the reaction MoOBr2* → MoOBr* + Br* on Mo(110) by harmonic transition-state theory on r²SCAN+rVV10//rev-vdW-DF2 (remark: the same calculation in rev-vdW-DF2 missed its lab check on barriers) → log10 of the forward rate constant in s⁻¹ (200 °C) 10.2, log10 of the forward rate constant in s⁻¹ (300 °C) 10.5, log10 of the forward rate constant in s⁻¹ (400 °C) 10.7, log10 of the backward rate constant in s⁻¹ (300 °C, per site at unit coverages) 4.9
SF6 adsorbed on hydroxylated monoclinic HfO2(-111), with 2.3 terminal OH, 2.3 bridging OH and 2.3 H2O per nm², coverage 0.76 per nm², intact by RPBE-D3//r²SCAN+rVV10 (remark: not checked against measurements) → adsorption energy (negative if bound) -0.22 eV
orthorhombic (Pca2_1) Hf0.5Zr0.5O2(001) ferroelectric capacitor with Al(111) electrodes at zero bias, 8 cation planes thick, ordered alloy, fcc Al strained to fit the film, abrupt single-domain model, polarization counted from cubic fluorite by TASK on r²SCAN+rVV10 geometries (remark: not checked against measurements; the electrode is strained by up to 6.9%) → out-of-plane electric field in the film (negative if it opposes the polarization) 0.4 MV/cm
substitutional F at the O site in a-InGaZnO with In:Ga:Zn = 3:2:1, at an O site originally bonded to Ga at 1.85 Å, Ga at 1.97 Å, In at 2.25 Å, In at 2.63 Å by HISS (remark: a learned potential made the glass; not checked against measurements; one site in one model) → reaction energy of filling the O vacancy (negative if favourable) (from ½F2, charge 0 when empty and +1 when filled, Fermi level at the conduction band minimum) -4.20 eV, reaction energy of filling the O vacancy (negative if favourable) (from ½F2, charge +2 when empty and +1 when filled, Fermi level at the conduction band minimum) -4.51 eV
amorphous SiO2 with 4.1 OH per nm², reaction [C4H6O2]H* + RuO4 → [C4H6O2]ORuO2(OH)* at a full inhibitor layer of butanoic acid (bound by nPrCOOH + OH* → C4H7O2* + H2O; 3.4 per nm²), 1.45 nm² cell, gas at 10 Pa by transition-state theory on r²SCAN+rVV10 (remark: not checked against measurements; one patch of a glass that a learned potential made; the slab has a lower form; with estimated vibrations) → Arrhenius activation energy of the reaction from the adsorbed state (250 °C) 0.99 eV, log10 of the prefactor of the reaction from the adsorbed state in s⁻¹ (250 °C) 12.3, log10 of the rate constant of the reaction from the adsorbed state in s⁻¹ (250 °C) 2.9, log10 of the reverse rate constant in s⁻¹ (250 °C) -4.8, log10 of the reaction probability per collision (250 °C) -8.2
amorphous InGaZnO4 with a low mass density of 5.53 g cm⁻³, O atom (bonded to 2 In and 1 Zn at 1.98 to 2.10 Å), defect-free, quenched sample 7 by LAK on r²SCAN geometries (remark: such values missed their lab check; a learned potential made the glass) → quadrupole coupling C_Q of ¹⁷O 4.26 MHz
wurtzite GaN with 12.5% Zn on the cation sublattice compensated by V_N on 4.17% of N sites, stress-free, one quasi-random Ga42Zn6N46 cell by r²SCAN+rVV10 (remark: not checked against measurements) → longitudinal sound speed along c at open circuit 7.70 km/s
hexagonal GaN (gallium nitride) [P63mc], Ge_N at the inversion domain boundary with the IDB* structure on the (10-10) plane, charge -1 by PBEsol on r²SCAN geometries (remark: not checked against measurements) → segregation energy (on the site nearest the fault plane, negative if bound) 0.175 eV, segregation energy (on the lowest site near the fault, negative if bound) -0.012 eV